{"formula": "Pt5CdAs", "sg": "P4/mmm", "case": "(113) surface", "xc": "r²SCAN", "vacuum work function [eV]": 5.1}
{"formula": "Ba16CdMn7I48", "sg": "P-1", "xc": "r2SCAN+U+rVV10", "formation enthalpy [eV atom⁻¹]": -1.7}
{"formula": "Cu4TiSe4", "sg": "I-42m", "xc": "r2SCAN+rVV10", "average volume per atom [Å³/atom]": 19}
{"formula": "Ba7B4Se13", "sg": "C2/c", "xc": "r2SCAN+rVV10", "bulk modulus B_0 [GPa]": 33}